formula	symmetry	case	theory	remark	result
Sc-Mn-Fe compound ScMnFe₄	F-43m	neutral Mn vacancy defect, simulation box of 24 atoms	r2SCAN+rVV10	-	density of electronic states g(E) within roughly 0.4 eV on either side of the Fermi level 0.846 states/eV per atom; spin polarization near the Fermi level -55.48 %; net spin magnetic moment per cell 48.43 μ_B; largest on-site spin moment 3.767 μ_B
PdPtGe	P4/nmm	(100) surface, 9.6 Å film	HSE06	doubtful	density of electronic states g(E) within roughly 0.2 eV on either side of the Fermi level 0.264 states/eV per atom
Hf-Co-Al compound HfCoAl₅	P4/mmm	neutral Hf vacancy defect, 28-atom supercell, referenced to the pure elements	rSCAN	doubtful: it includes the strain energy of another functional's geometry	energy of formation 1.72 eV
cesium gadolinium manganese selenide (CsGdMnSe₃)	Cmcm	substitutional Sb on the Se site (next to 2 Mn), sublattice concentration 1/18	PBEsol	not the ground state	length of lattice vector a 4.170 Å; unit-cell edge length b 15.95 Å; cell parameter along the c axis 11.03 Å; mean dopant-site bond length (CN = 2) 2.661 Å; relative change in mean atomic volume 1.409 %
Sr2Rh4GeSb3	P-4m2	neutral Rh vacancy (site 1 of 3), 30-atom cell	r2SCAN	-	average nearest-neighbor outward relaxation at the defect site -0.084 Å; largest displacement of a host atom 0.117 Å
Ga₂STe	-	two-dimensional (2D) nanosheet	HSEsol	doubtful	ionization potential (IP) 5.32 eV
copper cobalt nickel oxide (CuCoNiO₄)	Imma	neutral Co vacancy defect, simulation box of 28 atoms	PBEsol+SOC	-	largest on-site spin moment 0.543 μ_B; maximum absolute site-resolved orbital moment m_orb 0.025 μ_B
CSbTi₆	R-3	substitutional Ge on the Sb site, sublattice concentration 1/4	r2SCAN	-	length of lattice vector a 7.968 Å; cell parameter along the c axis 7.007 Å; mean dopant-site bond length (CN = 12) 2.889 Å; relative change in mean atomic volume -1.113 %
La-Pd-Ga compound LaPd₂Ga	R-3m	(11-20) slab, 4.4 Å thick film	rev-vdW-DF2	-	density of electronic states g(E) within roughly 0.2 eV on either side of the Fermi level 0.433 states/eV per atom
AgBGeO₄	I-4	-	r2SCAN	-	calculated band-gap energy 2.17 eV
Sr2Y2Au2Se3S3	Pm	-	r2SCAN	-	mean atomic volume 25.2 A^3/atom
GeHfO₃	R3m	substitutional Ta on the Hf site, sublattice concentration 1/9	PBEsol	-	length of lattice vector a 5.767 Å; cell parameter along the c axis 7.209 Å; mean dopant-site bond length (CN = 6) 2.055 Å; relative change in mean atomic volume -0.763 %
BiCsSTe	R3m	-	r2SCAN+D4	-	mean atomic volume 35.3 A^3/atom
FeO₆Sb₂(100) surface	P4₂/mnm	9.4 Å thick film	PBEsol	-	E_surf 1.09 J/m²
gallium antimonide (GaSb)	P4₂/mnm	neutral Sb vacancy defect, Ga-rich case, periodic cell with 32 atoms	rSCAN	doubtful: it includes the strain energy of another functional's geometry	energy of formation 2.48 eV
Cr2Ag2SbS6	C2/m	-	LDA	-	magnetic moment per atom 0.45 μ_B/atom